Simulation summary

compound	symmetry	case	method	remark	result
HfTiNi2SiGe	Cm	-	HSE06	-	formation energy -0.8 eV atom⁻¹
TiTaMoCo	F-43m	(110) surface, 8.7-Å-thick slab	r2SCAN	-	average nearest-neighbor distance ⟨dNN⟩ 2.574 angstrom; vertical distance between the film's topmost and bottommost nuclei 6.528 angstrom; smallest interatomic separation 2.476 angstrom
IrAl3	P42/mnm	(100) surface, 6.5 Å film	PBEsol	-	surface energy 2.0 J/m2
AlIn5Ga6O18	P1	-	PBEsol	doubtful	directionally averaged hole effective mass (harmonic mean) 5.814 m_e
Co2Ag3Cu	P3m1	(11-20) surface, 6.7 Å film	PBEsol	-	net magnetic moment μ 0.6 μB per atom
Sb2Se2Te	R-3m	W substituting for Sb, 1 in 14	rVV10	-	cell spin magnetic moment 2.955 μB; maximum spin magnetic moment on a single atom 1.428 μB
Sc5ZrIn4	P4/mmm	(110) surface, 4.6-Å-thick slab	vdW-DF3-opt1	doubtful: it includes the strain energy of another functional's geometry	surface energy 1.2 J/m2
LaPd4Sn2	P42/mnm	(001) surface, 4.2 Å film	rev-vdW-DF2	-	DOS within ~0.2 eV of EF 1.045 states/eV per atom
BaCaSbBr	R-3m	neutral interstitial Sb (Sb_i), pure-element reservoirs, 32-atom supercell	HSE06	doubtful: it includes the strain energy of another functional's geometry	E_f 1.3 eV
Mg2YAs2	P-3m1	(10-11) surface, 13.1 Å film	r2SCAN	-	work function Φ 2.3 eV
BaZnS2O8	P-3	neutral S interstitial, 36-atom cell, from the pure elements	SevenNet-0 (machine-learned potential)	-	E_f 3.0 eV
Y2IrNi	P21/m	-	PBEsol	-	DOS within ~0.2 eV of EF 0.594 states/eV per atom; Hill-averaged shear modulus GH 35.64 GPa; Hill Young's modulus EH 95.44 GPa; νH 0.339; longitudinal sound speed in the polycrystalline material 4.073 km/s; S-wave velocity of the polycrystalline material 2.010 km/s
ordered In0.5Al0.5Sb	R3m	neutral In vacancy (VIn) (site 2 of 2), pure-element reservoirs, 32-atom supercell	LDA	doubtful: it includes the strain energy of another functional's geometry	E_f 2.3 eV
MgLa2Y	P4mm	(110) surface, 7.8 Å film	MS-B86bl	-	computed energy band gap 0.0 eV
Mo3Ag	Cmmm	neutral Ag-on-Mo antisite (AgMo) (8-fold site), 36 atoms per supercell	r2SCAN	-	average outward relaxation of the first-neighbor shell around the defect 0.060 angstrom; maximum host-atom displacement Δr_max 0.084 angstrom
SnHgS2	P3m1	substitutional Bi impurity at the S site (BiS) (site 1 of 2), 1 in every 18 substituted	optB86b-vdW	doubtful: it includes the strain energy of another functional's geometry	ΔE_sub 2.0 eV
Bi2Te3-type In2Te3	-	substitutional Au impurity at the In site (AuIn), x_Au = 7.14%	rev-vdW-DF2	-	DOS within ~0.4 eV of EF 0.410 states/eV per atom
FeCoSb4	P2/m	-	PBEsol+DMFT	-	largest persistent d-electron local moment in the paramagnet 0.574 μB; max. d-shell μ_inst 1.723 μB
ScHfP2	R-3m	(10-10) surface, 10.6-Å-thick slab	HSE12s	-	DOS within ~0.2 eV of EF 0.395 states/eV per atom
rocksalt SnTe	-	substitutional Li impurity at the Sn site (LiSn), 1 in every 16 substituted	r2SCAN	-	computed gap between the highest occupied and lowest unoccupied levels 0.000 eV
Zr3ZnIn2	P4/mmm	-	r²SCAN+rVV10	-	DOS within ~0.4 eV of EF 0.709 states/eV per atom
HfTaGe	I4/mmm	substitutional Zr impurity at the Hf site (ZrHf), x_Zr = 10%	N12	-	DOS within ~0.4 eV of EF 0.479 states/eV per atom
Ru4NiGe5	C2/m	-	PBEsol	-	formation energy -0.2 eV atom⁻¹
Zn2SiO4	I-42d	Rh substituting for Si, 1 in 6	r²SCAN-L	-	cell spin magnetic moment 1 μB; maximum spin magnetic moment on a single atom 0.538 μB